Simulation summary

According to r²SCAN, the strontium indium germanide Sr5InGe2 (I4/mcm) has an absolute value of eQV_zz/h at the germanium nucleus of 51.7 MHz and a highest Ge NQR frequency of 8.48 MHz.
At the r²SCAN level, CeZnSbO (P4/nmm) shows an absolute value of eQV_zz/h at the antimony nucleus of 46.1 MHz, a highest Sb NQR frequency of 13.8 MHz, an EFG V_zz (O) of -0.24 ×10²¹ V/m², a quadrupole asymmetry parameter for oxygen of 0.85, an absolute value of eQV_zz/h at the oxygen nucleus of 0.148 MHz and a highest O NQR frequency of 0.040 MHz.
According to r²SCAN, intermetallic Zr4NiBi2 (I4/mcm) has an absolute value of eQV_zz/h at the nickel nucleus of 18.7 MHz, a highest Ni NQR frequency of 9.34 MHz, an EFG V_zz (Bi) of -6.79 ×10²¹ V/m², a quadrupole asymmetry parameter for bismuth of 0.09, an absolute value of eQV_zz/h at the bismuth nucleus of 69.3 MHz and a highest Bi NQR frequency of 11.5 MHz.
According to r2SCAN+rVV10, Ba2ZnGeO (P21/m) has an absolute value of eQV_zz/h at the germanium nucleus of 13.0 MHz, a highest Ge NQR frequency of 2.00 MHz, an EFG V_zz (O) of 2.67 ×10²¹ V/m², a quadrupole asymmetry parameter for oxygen of 0.41, an absolute value of eQV_zz/h at the oxygen nucleus of 1.65 MHz and a highest O NQR frequency of 0.481 MHz.
At the r2SCAN+rVV10 level, C7H6Cl2OS (P212121) shows an absolute value of eQV_zz/h at the sulfur nucleus of 31.5 MHz and a highest S NQR frequency of 15.8 MHz.
At the r2SCAN+rVV10 level, Ru(HF2)F4 (P-1) shows an absolute value of eQV_zz/h at the hydrogen nucleus of 0.067 MHz and a highest H NQR frequency of 0.055 MHz.
At the r²SCAN level, RbPbIO6 (P6322) shows an absolute value of eQV_zz/h at the oxygen nucleus of 8.56 MHz and a highest O NQR frequency of 2.39 MHz.
According to r2SCAN+rVV10, the barium zirconium chloride BaZrCl6 (C2/c) has an absolute value of eQV_zz/h at the zirconium nucleus of 16.2 MHz and a highest Zr NQR frequency of 4.82 MHz.
According to r2SCAN+rVV10, SrCaZnSbAs (Cmc21) has an absolute value of eQV_zz/h at the calcium nucleus of 1.41 MHz, a highest Ca NQR frequency of 0.292 MHz, an EFG V_zz (Zn) of 2.67 ×10²¹ V/m², a quadrupole asymmetry parameter for zinc of 0.52, an absolute value of eQV_zz/h at the zinc nucleus of 7.87 MHz and a highest Zn NQR frequency of 2.25 MHz.
At the r²SCAN level, intermetallic BaZnIn2Sn (Imm2) shows an absolute value of eQV_zz/h at the zinc nucleus of 4.40 MHz, a highest Zn NQR frequency of 1.28 MHz, an EFG V_zz (Sn) of -14.5 ×10²¹ V/m² and a quadrupole asymmetry parameter for tin of 0.41.
At the r²SCAN level, Na2PO2N (Cmc21) shows an absolute value of eQV_zz/h at the nitrogen nucleus of 2.97 MHz and a highest N NQR frequency of 2.51 MHz.
At the r2SCAN+rVV10 level, the potassium calcium bismuth bromide KCaBiBr6 (P-31c) shows an absolute value of eQV_zz/h at the calcium nucleus of 0.174 MHz, a highest Ca NQR frequency of 0.037 MHz, an EFG V_zz (Bi) of 0.058 ×10²¹ V/m², a quadrupole asymmetry parameter for bismuth of 0.00, an absolute value of eQV_zz/h at the bismuth nucleus of 0.592 MHz and a highest Bi NQR frequency of 0.099 MHz.
According to r2SCAN+rVV10, NaHI2 (Pnma) has an absolute value of eQV_zz/h at the hydrogen nucleus of 0.034 MHz and a highest H NQR frequency of 0.026 MHz.
According to r²SCAN, the barium nickel nitride BaNi2N4 (Cmmm) has an absolute value of eQV_zz/h at the nickel nucleus of 11.2 MHz, a highest Ni NQR frequency of 5.98 MHz, an EFG V_zz (N) of -1.06 ×10²¹ V/m², a quadrupole asymmetry parameter for nitrogen of 0.70, an absolute value of eQV_zz/h at the nitrogen nucleus of 0.522 MHz and a highest N NQR frequency of 0.483 MHz.
According to r²SCAN, Ba4B2ON4 (Cmce) has an absolute value of eQV_zz/h at the oxygen nucleus of 0.925 MHz, a highest O NQR frequency of 0.277 MHz, an EFG V_zz (N) of -1.76 ×10²¹ V/m², a quadrupole asymmetry parameter for nitrogen of 0.61, an absolute value of eQV_zz/h at the nitrogen nucleus of 0.871 MHz and a highest N NQR frequency of 0.787 MHz.
At the r2SCAN+U+rVV10 level, TlBiMnBr6 (P-31c) shows an absolute value of eQV_zz/h at the bromine nucleus of 139 MHz and a highest Br NQR frequency of 75.9 MHz.